Formula & Space group & System & Method & Remark & Result \\
\hline
bare Pt(111) versus amorphous Si3N4 with 4.3 NH2 and 4.3 NH per nm² & - & initial uptake of MoF6 with no inhibitor, precursor at 10 Pa & transition-state theory on rev-vdW-DF2//r2SCAN+rVV10 (no better than guessing on published processes) & this method missed its lab check on sticking probabilities; first steps on ideal surfaces, not a film's selectivity; one patch of a glass that a learned potential made; the limits are for a further step that takes 1 s or no time; the slab has a lower form; this approach missed its lab check on selectivity; uptake on Pt(111) may be too high & lower bound on log10 of the ratio of uptake rates, Pt(111) to Si3N4, at 250 °C -18.2; lower bound on log10 of the ratio of uptake rates, Pt(111) to Si3N4, at 400 °C -16.2; lower bound on log10 of the ratio of uptake rates, Pt(111) to Si3N4, at 550 °C -14.9; log10(uptake rate on Pt(111) / uptake rate on Si3N4) at 250 °C, upper limit -7.4; log10(uptake rate on Pt(111) / uptake rate on Si3N4) at 400 °C, upper limit -5.0; log10(uptake rate on Pt(111) / uptake rate on Si3N4) at 550 °C, upper limit -3.5 \\
low-density amorphous InGaZnO4 (5.53 g/cm³) & - & Zn atom (bonded to 4 O; to 5 O without the defect; 3.79 Å from the defect) at an O vacancy holding one H (charge -1; as H on metal; the missing O was bonded to 2 In and 1 Ga; nearest metals In at 1.4 Å, In at 2.1 Å, Ga at 2.7 Å, Ga at 3.2 Å and Zn at 3.2 Å) & r²SCAN & such values missed their lab check; a learned potential made the glass; it may ionize in a larger cell; metals trap two of the electrons, and in HSE06 such forms are almost never as stable as charge +1 & C_Q(⁶⁷Zn) -20.6 MHz; EFG asymmetry parameter η 0.34 \\
a-SiO_x with x = 1.75 (simulation cell: Si40O70) & - & reaction Si-O + HF → Si-F + H-O of one molecule with one Si-O bond, at one 1.62 Å bond picked as typical, with the attacked Si bonded to 4 O, and the leaving O to 2 Si at an angle of 125° to the bond & PBE0-D3(BJ) on r2SCAN+rVV10 geometries & the glass is a bond-switching model & calculated gamma-point energy gap of the simulation cell before exposure to the molecule 6.75 eV; calculated reactant-state energy gap of the cell at the Gamma point (molecule alongside) 6.73 eV \\
BuNH2 adsorbed on bare RuO2(110) & - & coverage 0.85 per nm², intact & r2SCAN+rVV10 & the slab's magnetism is unchecked; the slab's magnetism is probably much exaggerated & Bader charge on the adsorbate (net, positive for electron loss) 0.28 e; Φ(with adsorbate) − Φ(without adsorbate) -1.07 eV; absolute Hirshfeld spin moment of the adsorbate 0.00 Bohr magnetons \\
TiN & Fm-3m & Fe_Ti at the unstable stacking fault along the 1/2[1-10] slip path on (110) & r²SCAN & - & magnetic moment of Fe at the site nearest the fault plane 3.08 Bohr magnetons; magnetic moment of Fe far from the fault 3.30 Bohr magnetons \\
SiH4 adsorbed on the clean Re(0001) surface & - & coverage 0.95 per nm², intact & r2SCAN+rVV10 & partly dissociated, with a bond stretched by over 18% & Bader charge on the adsorbate (net, positive for electron loss) -0.31 e; Φ(with adsorbate) − Φ(without adsorbate) -0.37 eV \\
SiO2 (amorphous, low density) & - & one He atom, at one cell's lowest site, centred 3.04 Å from the nearest atom of the undisturbed glass, closest contact He to O 3.04 Å, at rest & r2SCAN+rVV10 & the glass is a bond-switching model & QTAIM charge of He -0.01 e; maximum host-atom displacement 0.01 Å; glass deformation energy E_def 0.00 eV \\
cleavage of hydrogen from surface-bound CH2CCH2, with CH2CCH and H both staying adsorbed, on RuAl(100) terminated by aluminum & - & - & rev-vdW-DF2 & - & breaking C-H bond distance at the TS 1.74 Å; absolute value of the transition-state imaginary frequency, frozen slab 857 cm-1; transition-state net Bader charge of the adsorbate -2.42 e; zero-point vibrational energy correction to the forward reaction barrier -0.15 eV \\
isolated system of one neutral arsenic atom and one neutral mercury atom & - & lowest electronic state found, relative to the separate atoms & scalar-relativistic LDA & not checked against measurements & V(r = 2.4 Å) -0.267 eV; V(r = 2.6 Å) -0.450 eV; V(r = 2.8 Å) -0.453 eV \\
gas-phase reaction Ir(thd)(CO)2 + H2 → IrH(CO)2 + Hthd & - & thd: 2,2,6,6-tetramethyl-3,5-heptanedionato & transition-state theory on ωB97M-V//PBE0-D3(BJ) & not checked against measurements; the saddle lies below the separated products; oxidative addition wasn't searched & common logarithm of the pseudo-unimolecular rate constant in s⁻¹ at 200 °C with the co-reactant at 100 Pa -9.9; common logarithm of the pseudo-unimolecular rate constant in s⁻¹ at 300 °C with the co-reactant at 100 Pa -7.4; common logarithm of the pseudo-unimolecular rate constant in s⁻¹ at 400 °C with the co-reactant at 100 Pa -5.6 \\
Os & P63/mmc & free-standing 0.87 nm diameter [10-10] nanowire, 20 atoms per repeat & r²SCAN & magnetic here, unlike the bulk, perhaps spuriously & average bond length change upon relaxation from the ideal cut -2.3 %; greatest width of the nanowire between atomic centres 7.3 Å \\
A15 Mo3Ge & Pm-3n & r2SCAN structure & PBEsol + Boltzmann transport with a constant mean free path & not checked against measurements & transverse Lorentz-force magnetoresistance Δρ/ρ (mean over three axes, B × MFP = 100 T nm) 2.1 %; transverse Lorentz-force magnetoresistance Δρ/ρ (mean over three axes, B × MFP = 1000 T nm) 38 %; orbital Δρ/ρ (B ∥ I, three-axis average, Bℓ = 100 T nm) 0.34 %; orbital Δρ/ρ (B ∥ I, three-axis average, Bℓ = 1000 T nm) 3.4 % \\